Computed values

diamond cubic Si in Fd-3m, Sb on Si's site next to interstitial C, charge +2, spin 1/2, about Cs symmetry, nucleus: Si with 4 Si at 2.33 to 2.36 Å, 3.36 Å from the atom with the most spin, mean of 2 alike by DFT-HSE06 (remark: the isotropic part lacks core polarization) -> ²⁹Si isotropic hyperfine coupling constant -20.3 MHz, ²⁹Si anisotropic HFCC A_aniso (A∥ = A_iso + 2A_aniso) -5.20 MHz
gas-phase reaction [Mg(OtBu)2]2 → 2 Mg(OtBu)2 by a collision-limit estimate on r2SCAN-D4//PBE0-D3(BJ) (remark: not checked against measurements) -> upper limit of log10 k∞ (k∞ in s⁻¹) at 200 °C -13.7, upper limit of log10 k∞ (k∞ in s⁻¹) at 300 °C -7.8, upper limit of log10 k∞ (k∞ in s⁻¹) at 400 °C -3.7
4H-SiC, Ru interstitial, 4H polytype, charge +2, atom: C with 4 Si at 1.90 to 2.00 Å and 1 Ru at 2.22 Å, 2.2 Å from the defect by DFT-r2SCAN -> net Bader charge on C in the ground state -2.45 e, C Bader charge variation ΔQ with respect to the perfect lattice 0.28 e
CdTe in F-43m, #216, interstitial sodium at a coherent (111) twin boundary, rotation twin, q = +1 by DFT-r2SCAN -> Q_Bader(Na), lowest-energy fault site 0.84 e, shortest interatomic distance from Na at its lowest-energy position in the fault 3.138 Å, Bader charge on Na in the bulk-like region far from the fault 0.83 e, d_NN(Na) far from the fault 3.076 Å
amorphous ZrO2 on amorphous Al2O3, O atom (bonded to 2 Al at 1.84 to 1.92 Å and 1 Zr at 2.10 Å; 2.2 Å from the defect's centre; 0.4 Å into the amorphous Al2O3 from the interface) at an O vacancy (charge +2; 0.6 Å into the amorphous ZrO2 from the interface) in a stack by PBEsol ΔSCF on HSE06 geometries (remark: atoms' shifts narrowly missed their lab check; one small model of the interface; includes a wider rearrangement of the stack) -> XPS binding-energy shift of O 1s from the same atom's defect-free value 1.12 eV, O 1s binding-energy shift excluding final-state screening, vs. the same atom with no defect 1.16 eV, contribution of final-state screening to the oxygen 1s XPS shift compared with the same atom without the defect -0.04 eV
elementary step CH2C(C)CH* + * → CH2CCH* + C* on Ru(10-11) by harmonic transition-state theory on r2SCAN+rVV10//rev-vdW-DF2 (remark: the same calculation in rev-vdW-DF2 missed its lab check on barriers) -> log₁₀ of the forward rate constant k_f (s⁻¹) at 200 °C 0.8, log₁₀ of the forward rate constant k_f (s⁻¹) at 300 °C 3.0, log₁₀ of the forward rate constant k_f (s⁻¹) at 400 °C 4.6, log10 of the reverse rate constant in s⁻¹ at 300 °C, per site at unit coverages -5.4
gas-phase dissociative electron attachment e⁻ + SiHMe(OEt)2 → SiHMe(OEt)⁻ + OEt by ωB97M-V//ωB97X-D3(BJ) (remark: not checked against measurements; a structure keeps a stray imaginary mode) -> 0 K thermochemical threshold energy 3.96 eV
Al(N(CH3)2)2Cp adsorbed on Al-terminated γ-TiAl(110) by optB88-vdW//rev-vdW-DF2 (remark: the same calculation in rev-vdW-DF2 missed its lab check on binding energies) -> ΔG of adsorption at 200 °C and a pressure of 10 Pa, harmonic adsorbate model -0.97 eV, ΔG of adsorption at 300 °C and a pressure of 10 Pa, harmonic adsorbate model -0.63 eV, ΔG of adsorption at 400 °C and a pressure of 10 Pa, harmonic adsorbate model -0.30 eV
fluorinated (111) surface of cubic bixbyite In2O3, 3.4 F atoms/nm², reaction In(HCOO)2* + F* + HCOOH(g) → In(HCOO)3* + HF(g) at a top In atom (originally bonded to 3 O and 3 F), cell area 1.78 nm² by HSE06-D3(BJ)//r2SCAN+rVV10 (remark: not checked against measurements; a state may be metastable) -> reaction energy for uptake of the ligand -0.04 eV
isolated neutral Li–Tl diatomic system, head-on impact, CM-frame energies, lowest electronic state obtained by scalar-relativistic LDA (remark: not checked against measurements) -> classical turning point at 300 eV 0.558 Å, classical turning point at 1000 eV 0.3638 Å, classical turning point at 3000 eV 0.2268 Å
aq. H2O2 oxidation of InCl2(H2O)-NH2 (In-N bond, InN cluster model), extra explicit H2O: 3, etchant: 1 mol/L, reaction type: multistep oxidation by r2SCAN-D4/SMD//B3LYP-D4 (remark: this method missed its lab check; the change with temperature is unreliable; the metal has fewer neighbors than in many solids, so may react far more easily than its film; the metal may hold too few waters; ωB97M-V's barriers on metals are below measured ones) -> decadic logarithm of the Eyring–Polanyi rate per bond in s⁻¹ at 80 °C with etchant at 1 mol dm⁻³ -2.1
Pt2 cluster on freestanding monolayer MoS2 with one in 16 top S atoms missing, lowest-energy non-flat-lying structure by r2SCAN+rVV10 -> shortest Pt-Pt bond length in the cluster 2.36 Å, shortest interatomic distance to S in the surface 2.36 Å, cluster charge by Bader (QTAIM) partitioning -0.01 e, cluster-projected net spin moment, Hirshfeld scheme 1.6 μB, cluster/support interaction energy with the isolated cluster kept at its adsorbed geometry (positive for attraction) 2.30 eV
amorphous InGaZnO4, O atom (neighbours Ga at 1.87 Å (which has 4 O), Zn at 1.90 Å (3 O), Zn at 1.99 Å (4 O), In at 2.36 Å (5 O); 2.94 Å from the defect) at an O vacancy (charge +2; the missing O was bonded to 1 Ga and 2 Zn; nearest metals Zn at 2.6 Å, Zn at 2.8 Å, Zn at 2.9 Å, Ga at 2.9 Å and Ga at 3.5 Å), 1 eV broadening, energy scale calibrated to ZnO's measured peak by r2SCAN with a full core hole (remark: such values missed their lab check; a learned potential made the glass) -> O K-edge XANES onset energy at σ = 0.25 Mb 532.48 eV, centroid energy of the O K-edge absorption spectrum between 528 and 548 eV 538.61 eV, photon energy of the 1st of 3 absorption maxima at the oxygen K edge 534.1 eV, O K-edge photoabsorption peak location (no. 2 of 3) 539.2 eV, O K-edge XANES peak position (peak 3 of 3) 541.4 eV
gas-phase reaction Zr(OMe)3(OEt) → Zr(OMe)2(OEt) + OMe by a collision-limit estimate on ωB97M-V//PBE0-D3(BJ) (remark: not checked against measurements) -> upper limit of log10 k∞ (k∞ in s⁻¹) at 200 °C -31.6, upper limit of log10 k∞ (k∞ in s⁻¹) at 300 °C -22.5, upper limit of log10 k∞ (k∞ in s⁻¹) at 400 °C -16.1
hydrogenated a-C containing 36 atom % H (C96H54 supercell), one triplet O2 molecule, bottleneck of one simulation box, all-C ring of size 21, nearest atom of the unperturbed glass 1.44 Å from the center, minimum guest–host separation r(O···H) = 1.94 Å by r2SCAN on r2SCAN+rVV10 geometries (remark: not checked against measurements; the glass is a bond-switching model; the search can miss sites where the gas takes an electron or reacts) -> gas permeation barrier, taken as the maximum insertion energy along the easiest path through the glass with respect to the free gas 1.21 eV
cubic Y2O3 in Ia-3, #206, Y-site vacancy, charge 0, spin 1/2, on the Y site with 6 O at a mean 2.28 Å, about C2 symmetry, nucleus: Y with 6 O at 2.19 to 2.61 Å, 2.61 Å from the atom with the most spin, mean of 2 alike by PBEsol on HSE06 geometries -> integrated spin magnetization in the atom's Voronoi volume -0.001 electrons
bare Mo(110), one impact of a neutral 15 eV Ar atom, incident along the normal, aimed at a point 0.1 Å from the middle of the widest gap between the top atoms, on a line that passes 1.56 Å from Mo at the top and 1.72 Å from Mo at the top, slab at 0 K, depths below the host's highest atom, negative above it by r2SCAN molecular dynamics (remark: one trajectory, not a mean) -> r(projectile–nearest atom) at t = 49.9 fs 1.92 Å, r(projectile–nearest atom) at t = 77.5 fs 2.74 Å, r(projectile–nearest atom) at t = 96.1 fs 3.20 Å, r(projectile–nearest atom) at t = 113.1 fs 3.58 Å, r(projectile–nearest atom) at t = 129.8 fs 3.99 Å, r(projectile–nearest atom) at t = 146.4 fs 4.47 Å
CH2CHCCH on Rh(211) by rev-vdW-DF2 (remark: this method missed its lab check) -> E_ads (negative if bound) -3.92 eV, formation energy relative to CH4(g) and H2(g) 2.98 eV
gas-phase reaction e + GeH2Br → GeHBr + H⁺ + 2e by PBE0-D3(BJ)//ωB97X-D3(BJ) (remark: not checked against measurements) -> 0 K thermochemical threshold energy 15.55 eV
zinc-blende Ge0.5Si0.5 in F-43m, #216, Re substitutional on Si by DFT-HSE06 (remark: spin-orbit coupling matters here, and is left out; less sure for a partly filled d or f shell) -> trap level E_t − E_v (0/-1) 0.41 eV, trap depth E_c − E_t (0/-1) 0.68 eV
adsorbed MoF6 on clean CoSi2(111) with a Si–Co–Si triple layer as the outermost layer, coverage 0.91 per nm², reacted: split into MoF4 (on Co and Si) and 2 × F (on Si), 2 Mo-F bonds opened by rev-vdW-DF2 (remark: not checked against measurements; other products may be lower) -> reactive adsorption energy from the gas (negative if exothermic) -2.73 eV
monoclinic HfO2 in P21/c, Rh on Hf's site, net spin 1 μB at charge -4 and 0 μB at charge -5 by DFT-r2SCAN (remark: one charge is never the lowest (negative U); such values missed their lab check) -> ΔE_rel at q = -4, initial geometry q = -5 0.99 eV, HR factor, q = -4, starting at the q = -5 geometry 40, effective phonon energy at charge -4, -4/-5 configuration coordinate 19 meV, ΔE_rel at q = -5, initial geometry q = -4 1.23 eV, HR factor, q = -5, starting at the q = -4 geometry 54, effective phonon energy at charge -5, -4/-5 configuration coordinate 19 meV
amorphous In-Zn oxide (In:Zn = 1:1), O atom (bonded to 2 In and 2 Zn; 2.90 Å from the defect) (the lower in shift of 2 such) at an O vacancy holding two H (charge 0; as two H on metals; the missing O was bonded to 4 In; nearest metals In at 2.1 Å, In at 2.1 Å, In at 2.3 Å, In at 2.5 Å and In at 3.5 Å) by DFT-r2SCAN (remark: not checked against measurements; a learned potential made the glass; includes a lasting rearrangement of the glass; with the core hole its sign may differ) -> ΔE_B(O 1s, initial state) with respect to the pristine-film O average -0.10 eV, initial-state O 1s core-level shift (CLS) from the same atom's binding energy in the pristine structure 0.17 eV
gas-phase reaction Al(CH3CH(CH3)O)(CH3)2 + cyclo[CH2SiH2CH2SiH2] → Al(CH2SiH2CH2SiH2CH3)(CH3CH(CH3)O)(CH3), second reactant: a molecular model of a carbosilane ring of two Si; surface modeled: a low-k organosilicate by PW6B95-D3(BJ)//ωB97X-D3(BJ) (remark: not checked against measurements; another of the model's groups binds in the highest saddle, which may lie too low) -> 298 K activation enthalpy for the singlet channel measured from the separated-reactant asymptote 80.6 kJ mol⁻¹
electron-attachment-induced fragmentation of vapor-phase SnF2 into SnF⁻ and neutral F by B2GP-PLYP-D3(BJ)//ωB97X-D3(BJ) (remark: not checked against measurements) -> 0 K thermochemical threshold energy 4.16 eV
α-cristobalite SiO2(101) slab with single (Q3) silanols at a coverage of 4.9 nm⁻², C atom (in C6H15HfN2; bonded to 2 H, N and C) of the adsorbed product of the step O-Hf(NEtMe)3* → O-Hf(NEtMe)(NMeCHMe)* + HNEtMe (earlier: Hf(NEtMe)4 binds at O-H and loses NEtMe as HNEtMe), adsorbed at an areal density of 0.61/nm² by r2SCAN ΔSCF on r2SCAN+rVV10 geometries (remark: its lab check passed, but had no case like this; the product may have lower forms) -> E_B(C 1s) (adsorbate-free surface E_vac = 0, calibrated to one experimental line) 290.79 eV
a Si dangling bond (backed by two Si and one O) near the interface of SiO2 on Si(001), 1.2 Å into the Si from interface 1, total charge 0, reaction: Si• + H2S → Si-SH + H by HSE06 + transition-state theory with a kT/h prefactor (remark: one path at one site in one model; the bonds that change differ from those named; the released atom ends up bonded, not free; not checked against measurements) -> log10 of the backward rate constant in s⁻¹, including ZPE correction, at 125 °C 1.6, log10 of the backward rate constant in s⁻¹, including ZPE correction, at 400 °C 6.4
product complex of the gas-phase silylation Rh(C2H4)2Cp + SiH4 → Rh(C2H4)2(SiH3) + CpH, calculated as a singlet by PW6B95-D3(BJ)//ωB97X-D3(BJ) (remark: not checked against measurements) -> enthalpy at 298 K with respect to the infinitely separated reactants 11.6 kJ mol⁻¹
clean Cu(111), ordered monolayer of the thiol C11H22S (R-SH → RS* + ½ H2, R = undec-10-enyl), packing density 3.64 molecules/nm², 1 per supercell by rev-vdW-DF2 (remark: this kind of calculation missed its lab check; without the metal adatoms that real thiolates bind; such tilts were far too large) -> chain tilt angle from the surface normal 53 degrees
LuRe2 in P63/mmc, r2SCAN structure by LAK -> Sharvin conductance per unit area through the (0001) plane 0.614 ×10¹⁵ S/m², Sharvin conductance per unit area through the (10-10) plane 0.487 ×10¹⁵ S/m², Sharvin conductance per unit area through the (11-20) plane 0.499 ×10¹⁵ S/m², Sharvin conductance per unit area through the (10-11) plane 0.554 ×10¹⁵ S/m²
aqueous conversion of [Cu(C4H5NO4)(H2O)3] (octahedral, doublet, ligand bound by 1 amine N and 2 carboxyl O) to [Cu(C4H5NO4)(H2O)2] (square pyramidal, doublet, ligand bound by 1 amine N and 2 carboxyl O), balanced by liquid water; ligand, in any protonation state: iminodiacetate by ωB97M-V/SMD//B3LYP-D4 with 12 explicit outer waters and a learned potential's vibrations (remark: not checked against measurements; unsure by about 10 kJ/mol) -> standard Gibbs energy difference (products − reactants) at 25 °C 8.0 kJ mol⁻¹
germanium-doped InAs (F-43m) with a dopant concentration of 5.6×10²⁰ atoms/cm³ (3.12% of the indium replaced), neutral dopants in a periodic supercell, lattice constants fixed at the undoped r2SCAN+rVV10 values, without SOC by DFT-r2SCAN (remark: the same calculation in HSE06 missed its lab check) -> calculated Δ(E_C − E_V) on doping for the host-like band edges -0.131 eV